r2SCAN+rVV10 predicts that Er5Sb3 (P63/mcm) has a ΔEf of -1.07 eV atom⁻¹.